Computed values

Crystal; Space group; Case; Functional; Result
Ag2InGaS4; I-4; -; AMSET without the carriers' screening of phonons (r2SCAN's bands fitted to HSE06's, with spin-orbit coupling); "electron mobility at 600 K (AMSET) 103 cm²/(V s); peak n-type thermoelectric power factor S²σ at 600 K from AMSET 4.3 μW/(cm K²); n-type Seebeck coefficient S (10¹⁹ cm⁻³, 600 K, AMSET) -182 uV/K; ZT at optimal n-type doping (T = 600 K, assumed κL) 0.21; second-best-axis μn at 600 K computed with AMSET 99 cm²/(V s); polar optical phonon scattering rate of electrons in the pure crystal at 600 K 77.4 per ps"
rhombohedral CdGaSbS; R3m; -; AMSET without the carriers' screening of phonons (r2SCAN's bands fitted to HSE06's, with spin-orbit coupling); "electron mobility at 600 K (AMSET) 214 cm²/(V s); peak n-type thermoelectric power factor S²σ at 600 K from AMSET 7.4 μW/(cm K²); n-type Seebeck coefficient S (10¹⁹ cm⁻³, 600 K, AMSET) -174 uV/K; ZT at optimal n-type doping (T = 600 K, assumed κL) 0.34; second-best-axis μn at 600 K computed with AMSET 188 cm²/(V s); polar optical phonon scattering rate of electrons in the pure crystal at 600 K 43.8 per ps"
orthorhombic MgZn2S3; Cmc21; -; AMSET without the carriers' screening of phonons (r2SCAN's bands fitted to HSE06's, with spin-orbit coupling); "electron mobility at 600 K (AMSET) 62 cm²/(V s); peak n-type thermoelectric power factor S²σ at 600 K from AMSET 3.3 μW/(cm K²); n-type Seebeck coefficient S (10¹⁹ cm⁻³, 600 K, AMSET) -202 uV/K; ZT at optimal n-type doping (T = 600 K, assumed κL) 0.17; second-best-axis μn at 600 K computed with AMSET 62 cm²/(V s); polar optical phonon scattering rate of electrons in the pure crystal at 600 K 110.1 per ps"
tetragonal Cu2InAlS4; I-4; -; AMSET without the carriers' screening of phonons (r2SCAN's bands fitted to HSE06's, with spin-orbit coupling); "electron mobility at 600 K (AMSET) 107 cm²/(V s); peak n-type thermoelectric power factor S²σ at 600 K from AMSET 5.4 μW/(cm K²); n-type Seebeck coefficient S (10¹⁹ cm⁻³, 600 K, AMSET) -204 uV/K; ZT at optimal n-type doping (T = 600 K, assumed κL) 0.27; second-best-axis μn at 600 K computed with AMSET 110 cm²/(V s); polar optical phonon scattering rate of electrons in the pure crystal at 600 K 61.7 per ps"
AlAs; -; -; AMSET without the carriers' screening of phonons (r2SCAN's bands fitted to HSE06's, with spin-orbit coupling); "electron mobility at 600 K (AMSET) 121 cm²/(V s); peak n-type thermoelectric power factor S²σ at 600 K from AMSET 26.2 μW/(cm K²); n-type Seebeck coefficient S (10¹⁹ cm⁻³, 600 K, AMSET) -344 uV/K; ZT at optimal n-type doping (T = 600 K, assumed κL) 0.93; second-best-axis μn at 600 K computed with AMSET 121 cm²/(V s); polar optical phonon scattering rate of electrons in the pure crystal at 600 K 37.2 per ps"
tetragonal Al2SiTe; I-42d; -; AMSET without the carriers' screening of phonons (r2SCAN's bands fitted to HSE06's, with spin-orbit coupling); "electron mobility at 600 K (AMSET) 79 cm²/(V s); peak n-type thermoelectric power factor S²σ at 600 K from AMSET 27.2 μW/(cm K²); n-type Seebeck coefficient S (10¹⁹ cm⁻³, 600 K, AMSET) -374 uV/K; ZT at optimal n-type doping (T = 600 K, assumed κL) 0.94; second-best-axis μn at 600 K computed with AMSET 90 cm²/(V s); polar optical phonon scattering rate of electrons in the pure crystal at 600 K 46.8 per ps"
trigonal SrMg2P2; P-3m1; -; AMSET without the carriers' screening of phonons (r2SCAN's bands fitted to HSE06's, with spin-orbit coupling); "electron mobility at 600 K (AMSET) 25 cm²/(V s); peak n-type thermoelectric power factor S²σ at 600 K from AMSET 19.1 μW/(cm K²); n-type Seebeck coefficient S (10¹⁹ cm⁻³, 600 K, AMSET) -411 uV/K; ZT at optimal n-type doping (T = 600 K, assumed κL) 0.69; second-best-axis μn at 600 K computed with AMSET 34 cm²/(V s); polar optical phonon scattering rate of electrons in the pure crystal at 600 K 166.4 per ps"
tetragonal Cu2BeSiS4; I-42m; temperature: 600, carriers: electrons, doping: 19; AMSET, without screening, in r2SCAN with spin-orbit coupling; "electron mobility at 600 K (AMSET) 38 cm²/(V s); n-type Seebeck coefficient S (10¹⁹ cm⁻³, 600 K, AMSET) -422 uV/K; peak n-type thermoelectric power factor S²σ at 600 K from AMSET 23.7 μW/(cm K²)"